Simulation summary

a-InGaZnO4 obtained at a quenching rate of 270 K ps⁻¹, In atom (neighbours O at 2.07, 2.12, 2.14 and 2.16 Å; nearest metal Zn at 2.96 Å; 2.42 Å from the defect) at an O vacancy (charge +1; the missing O was bonded to 1 In, 1 Ga and 2 Zn; nearest metals Ga at 1.7 Å, In at 2.4 Å, Zn at 2.4 Å, Zn at 2.9 Å and Zn at 3.4 Å) by DFT-r2SCAN (remark: not checked against measurements; a learned potential made the glass; the structure isn't a minimum in HSE06; this method's Ga and In couplings were 30 to 70% too small in two measured radicals; the isotropic part lacks core polarization; this form is never the stable one in HSE06) -> isotropic ¹¹⁵In hyperfine coupling 315 MHz, principal ¹¹⁵In hyperfine value (smallest in size) 294 MHz, principal ¹¹⁵In hyperfine value (middle in size) 296 MHz, principal ¹¹⁵In hyperfine value (largest in size) 355 MHz